Calculated properties

Co2GeSi [P21], under +0.75% shear between [010] and [001]; GGA-PBEsol; total energy per atom referenced to zero strain 0.218 meV per atom; σ_shear 0.831 GPa
TiSiO4 [C2], +0.5% biaxial strain in the (001) plane; PET-OMat-S (machine-learned potential); total energy per atom referenced to zero strain 0.508 meV per atom; mean in-plane stress σ_∥ (positive = tensile) 0.784 GPa
PbGe2Te3 [P-3m1], -0.5% equibiaxial strain in (0001); GGA-PBEsol; total energy per atom referenced to zero strain 0.383 meV per atom; mean in-plane stress σ_∥ (positive = tensile) -0.420 GPa
Sn2Ge5Si [Pm], +1.5% [100] uniaxial strain; GFN1-xTB (tight binding); total energy per atom referenced to zero strain 1.089 meV per atom; stress along the uniaxial loading direction (positive for tension) 0.967 GPa
NaCl-type tin selenide, +1.2% equibiaxial strain in (110); PET-OMat-S (machine-learned potential); total energy per atom referenced to zero strain 2.069 meV per atom; mean in-plane stress σ_∥ (positive = tensile) 0.955 GPa
ZnIn2Se4 [I-4], -1% biaxial strain in the (001) plane; GGA-PBEsol; total energy per atom referenced to zero strain 0.873 meV per atom; mean in-plane stress σ_∥ (positive = tensile) -0.541 GPa
Y2GeSiO7 [Cm], +0.5% equibiaxial strain in (010); GGA-PBE; total energy per atom referenced to zero strain 0.402 meV per atom; mean in-plane stress σ_∥ (positive = tensile) 1.062 GPa
niobium phosphide (NbP) [I41md], -0.5% equibiaxial strain in (001); MACE-MPA-0 (machine-learned potential); total energy per atom referenced to zero strain 0.987 meV per atom; mean in-plane stress σ_∥ (positive = tensile) -2.054 GPa
GaAlSbBi [P3m1], +1.5% equibiaxial strain in (0001); GGA-PBE; total energy per atom referenced to zero strain 4.018 meV per atom; mean in-plane stress σ_∥ (positive = tensile) 1.353 GPa
TaNb2P3 [Cm], -1.5% uniaxial strain along [010]; GGA-PBEsol; total energy per atom referenced to zero strain 3.230 meV per atom; stress along the uniaxial loading direction (positive for tension) -4.237 GPa
sodium orthothioborate (Na3BS3) [C2/c], under +3% shear between [001] and [010]; GGA-PBEsol; total energy per atom referenced to zero strain 0.557 meV per atom; σ_shear 0.294 GPa
Ni3Hf2Si4 [Cmce], +1% equibiaxial strain in (001); MACE-MPA-0 (machine-learned potential); total energy per atom referenced to zero strain 2.654 meV per atom; mean in-plane stress σ_∥ (positive = tensile) 3.089 GPa
GePb5C5Sn [Cm], +1% biaxial strain in the (001) plane; PBE+D3; total energy per atom referenced to zero strain 2.305 meV per atom; mean in-plane stress σ_∥ (positive = tensile) 1.728 GPa
NiO, sheet, +0.75% biaxial strain in its plane; rigid-ion Morse (force field); total energy per atom referenced to zero strain 2.328 meV per atom; average in-plane stress σ_2D (+ tensile, − compressive) 1.212 N/m
Pt2GeSi [Pmn21], -1.5% equibiaxial strain in (010); GGA-PBE; total energy per atom referenced to zero strain 4.822 meV per atom; mean in-plane stress σ_∥ (positive = tensile) -3.146 GPa
SiGe5N8 [Pm], -3% biaxial strain in the (010) plane, other dimensions held; PET-OMAD-S+D3(BJ) (machine-learned potential); total energy per atom referenced to zero strain 31.54 meV per atom; mean in-plane stress σ_∥ (positive = tensile) -14.25 GPa
NbHf2O6 [P-3m1], +3% equibiaxial strain in (0001); MACE-MPA-0 (machine-learned potential); total energy per atom referenced to zero strain 14.77 meV per atom; mean in-plane stress σ_∥ (positive = tensile) 6.983 GPa
Pb4SeTe3 [R-3m], -2.4% equibiaxial strain in (0001); CHGNet 0.3.0 (machine-learned potential); total energy per atom referenced to zero strain 2.177 meV per atom; mean in-plane stress σ_∥ (positive = tensile) -0.411 GPa
lanthanum niobate (LaNbO4) [I41/a], +1% equibiaxial strain in (001); GGA-PBE; total energy per atom referenced to zero strain 1.941 meV per atom; mean in-plane stress σ_∥ (positive = tensile) 2.129 GPa
SnAl2Ga2O8 [C2/m], +2% [001] uniaxial strain; PET-OMAD-S (machine-learned potential); total energy per atom referenced to zero strain 3.179 meV per atom; stress along the uniaxial loading direction (positive for tension) 4.326 GPa
Ge2BiSbTe5 [Cm], (001) biaxial strain, ε_∥ = +1.6%, ε_⊥ = 0; GGA-PBEsol; total energy per atom referenced to zero strain 4.805 meV per atom; mean in-plane stress σ_∥ (positive = tensile) 1.588 GPa
SnSi3Ge4 [Amm2], under +3.6% shear between [100] and [001]; DFT-LDA; total energy per atom referenced to zero strain 4.962 meV per atom; σ_shear 1.968 GPa
Hg5Se4Te [I-4m2], +1% [001] uniaxial strain; GGA-PBEsol; total energy per atom referenced to zero strain 0.200 meV per atom; stress along the uniaxial loading direction (positive for tension) 0.220 GPa
TiBaO2S [Pmm2], -2.4% equibiaxial strain in (010); MACE-MPA-0+D3(BJ) (machine-learned potential); total energy per atom referenced to zero strain 12.17 meV per atom; mean in-plane stress σ_∥ (positive = tensile) -4.925 GPa